{"formula": "gaseous CH3CO⁺", "case": "singlet, cation of: acetyl radical", "xc": "ωB97X-D3(BJ)", "C-H bond distance [angstrom]": 1.097, "C-C internuclear distance [angstrom]": 1.435, "C-O bond distance [angstrom]": 1.111}
{"formula": "a C dangling bond (backed by three Si) with added H near the interface of SiO2 on 4H-SiC(11-20)", "case": "0.9 Å into the 4H-SiC from interface 2", "xc": "r²SCAN", "remark": "one site in one model; this method missed its lab check", "C-H bond length, charge state 0 [angstrom]": 1.092, "harmonic C-H stretch wavenumber, charge state 0 [cm-1]": 3080, "anharmonic ν(C-H), q = 0 [cm-1]": 2963, "harmonic ν̃(C–D) for defect charge 0 [cm-1]": 2261, "anharmonic C–D stretching-mode wavenumber (q = 0) [cm-1]": 2198}
{"formula": "gaseous EtC≡CEt", "case": "name: 3-hexyne", "xc": "ωB97X-D3(BJ)", "C-H bond distance [angstrom]": 1.101, "shortest distance between two bonded carbon atoms [angstrom]": 1.210, "length of the longest carbon–carbon bond [angstrom]": 1.533}
{"formula": "gaseous Et2S", "case": "name: diethyl sulfide", "xc": "ωB97X-D3(BJ)", "C-H bond distance [angstrom]": 1.101, "r(C–C) [angstrom]": 1.524, "C-S bond distance [angstrom]": 1.806}
{"formula": "gaseous SMe⁺", "case": "triplet, cation of: methanethiyl radical", "xc": "ωB97X-D3(BJ)", "C-H bond distance [angstrom]": 1.100, "C–S distance [angstrom]": 1.729}
{"formula": "gaseous CH3OO⁻", "case": "singlet, anion of: methylperoxyl radical", "xc": "ωB97X-D3(BJ)", "C-H bond distance [angstrom]": 1.106, "C-O bond distance [angstrom]": 1.380, "O-O internuclear distance [angstrom]": 1.458}
{"formula": "gaseous triaz⁺", "case": "singlet, cation of: the neutral radical of the 1,3-diisopropyltriazenido ligand", "xc": "ωB97X-D3(BJ)", "C-H bond distance [angstrom]": 1.100, "shortest distance between two bonded carbon atoms [angstrom]": 1.518, "length of the longest carbon–carbon bond [angstrom]": 1.523, "C-N bond distance [angstrom]": 1.524, "r(N–N) [angstrom]": 1.168}
{"formula": "gaseous pyrazine⁻", "case": "doublet, anion of: pyrazine", "xc": "ωB97X-D3(BJ)", "remark": "more diffuse functions might bind the anion more; the ion is at best metastable", "C-H bond distance [angstrom]": 1.091, "r(C–C) [angstrom]": 1.370, "C-N bond distance [angstrom]": 1.373}
{"formula": "gaseous imidazole⁺", "case": "doublet, cation of: imidazole", "xc": "ωB97X-D3(BJ)", "C-H bond distance [angstrom]": 1.083, "r(C–C) [angstrom]": 1.456, "length of the shortest C-N bond [angstrom]": 1.324, "longest bonded C–N distance [angstrom]": 1.385, "N-H bond distance [angstrom]": 1.013}
{"formula": "gaseous NMe2⁺", "case": "triplet, cation of: dimethylaminyl radical", "xc": "ωB97X-D3(BJ)", "remark": "a ground state's spin is unsure; the ion is taken intact, though it has a lower isomer", "C-H bond distance [angstrom]": 1.101, "C-N bond distance [angstrom]": 1.397}
{"formula": "gaseous CF3CF=CH2", "case": "name: 2,3,3,3-tetrafluoropropene", "xc": "ωB97X-D3(BJ)", "C-H bond distance [angstrom]": 1.082, "shortest distance between two bonded carbon atoms [angstrom]": 1.316, "length of the longest carbon–carbon bond [angstrom]": 1.511, "C-F bond distance [angstrom]": 1.339}
{"formula": "gaseous c-C4H8", "case": "name: cyclobutane", "xc": "ωB97X-D3(BJ)", "C-H bond distance [angstrom]": 1.093, "r(C–C) [angstrom]": 1.547}
{"formula": "gaseous 1,3-C4H6⁺", "case": "doublet, cation of: 1,3-butadiene", "xc": "ωB97X-D3(BJ)", "C-H bond distance [angstrom]": 1.086, "shortest distance between two bonded carbon atoms [angstrom]": 1.382, "length of the longest carbon–carbon bond [angstrom]": 1.404}
{"formula": "gaseous pyrimidine", "xc": "ωB97X-D3(BJ)", "C-H bond distance [angstrom]": 1.087, "r(C–C) [angstrom]": 1.386, "C-N bond distance [angstrom]": 1.332}
{"formula": "gaseous C2HF", "case": "name: fluoroacetylene", "xc": "ωB97X-D3(BJ)", "C-H bond distance [angstrom]": 1.064, "C-C internuclear distance [angstrom]": 1.192, "C-F bond distance [angstrom]": 1.279}
{"formula": "gaseous pyrazole", "xc": "ωB97X-D3(BJ)", "C-H bond distance [angstrom]": 1.079, "shortest distance between two bonded carbon atoms [angstrom]": 1.375, "length of the longest carbon–carbon bond [angstrom]": 1.413, "length of the shortest N-C bond [angstrom]": 1.324, "longest bonded N–C distance [angstrom]": 1.352, "N-N internuclear distance [angstrom]": 1.339}
{"formula": "O dangling bond (backed by one Si) with added CH3 near the interface of SiO2 on Si(001)", "case": "4.0 Å into the amorphous SiO2 from interface 1", "xc": "r²SCAN", "remark": "one site in one model; this method missed its lab check", "C-H bond length, charge state 0 [angstrom]": 1.081, "harmonic C-H stretch wavenumber, charge state 0 [cm-1]": 3193, "anharmonic ν(C-H), q = 0 [cm-1]": 3084, "harmonic ν̃(C–D) for defect charge 0 [cm-1]": 2344, "anharmonic C–D stretching-mode wavenumber (q = 0) [cm-1]": 2285}
{"formula": "gaseous CF3CF2CH3", "case": "name: 1,1,1,2,2-pentafluoropropane", "xc": "ωB97X-D3(BJ)", "C-H bond distance [angstrom]": 1.090, "shortest distance between two bonded carbon atoms [angstrom]": 1.506, "length of the longest carbon–carbon bond [angstrom]": 1.547, "length of the shortest C-F bond [angstrom]": 1.340, "longest bonded C–F distance [angstrom]": 1.360}
{"formula": "gaseous OSiMe3", "case": "name: trimethylsiloxyl radical", "xc": "ωB97X-D3(BJ)", "C-H bond distance [angstrom]": 1.102, "length of the shortest Si-C bond [angstrom]": 1.865, "longest bonded Si–C distance [angstrom]": 1.872, "Si–O distance [angstrom]": 1.681}
{"formula": "gaseous MeCN", "case": "name: acetonitrile", "xc": "ωB97X-D3(BJ)", "C-H bond distance [angstrom]": 1.091, "C-C internuclear distance [angstrom]": 1.462, "C-N bond distance [angstrom]": 1.148}
{"formula": "gaseous tBuNHNH2⁺", "case": "doublet, cation of: tert-butylhydrazine", "xc": "ωB97X-D3(BJ)", "C-H bond distance [angstrom]": 1.101, "shortest distance between two bonded carbon atoms [angstrom]": 1.529, "length of the longest carbon–carbon bond [angstrom]": 1.535, "C-N bond distance [angstrom]": 1.494, "N-H bond distance [angstrom]": 1.013, "N-N internuclear distance [angstrom]": 1.312}
{"formula": "gaseous CH2OH", "case": "name: hydroxymethyl radical", "xc": "ωB97X-D3(BJ)", "C-H bond distance [angstrom]": 1.085, "C–O distance [angstrom]": 1.363, "O-H bond distance [angstrom]": 0.962}
{"formula": "gaseous SiMe2(OSiMe3)2", "case": "name: octamethyltrisiloxane", "xc": "ωB97X-D3(BJ)", "C-H bond distance [angstrom]": 1.102, "Si-C bond distance [angstrom]": 1.868, "length of the shortest Si-O bond [angstrom]": 1.638, "longest bonded Si–O distance [angstrom]": 1.650}
{"formula": "gaseous HNiPr2⁺", "case": "doublet, cation of: diisopropylamine", "xc": "ωB97X-D3(BJ)", "C-H bond distance [angstrom]": 1.100, "shortest distance between two bonded carbon atoms [angstrom]": 1.526, "length of the longest carbon–carbon bond [angstrom]": 1.547, "C-N bond distance [angstrom]": 1.446, "N-H bond distance [angstrom]": 1.022}
{"formula": "gaseous Me2SO2⁺", "case": "doublet, cation of: dimethyl sulfone", "xc": "ωB97X-D3(BJ)", "C-H bond distance [angstrom]": 1.092, "S-C bond distance [angstrom]": 1.777, "length of the shortest S-O bond [angstrom]": 1.413, "longest bonded S–O distance [angstrom]": 1.553}
{"formula": "gaseous H2CN⁻", "case": "singlet, anion of: methaniminyl radical", "xc": "ωB97X-D3(BJ)", "C-H bond distance [angstrom]": 1.143, "C–N distance [angstrom]": 1.241}